Calculated properties

* GeC(11-20) surface (R-3m, no. 166), 9.8 Å slab: DFT (PBE) surface energy per unit area 1.30 J/m^2